Calculated properties

A Ga atom (bonded to 4 O; 3.33 Å from the defect) at an O vacancy (charge +2; the missing O was bonded to 1 In and 2 Ga; nearest metals Ga at 1.9 Å, Ga at 2.0 Å, In at 2.4 Å, Ga at 3.3 Å and Ga at 3.5 Å) in low-density amorphous InGaZnO4 (4.75 g/cm³) was studied in HSE06 on r2SCAN geometries (remark: such values missed their lab check; a learned potential made the glass), where its ⁷¹Ga C_Q equals 7.3 MHz.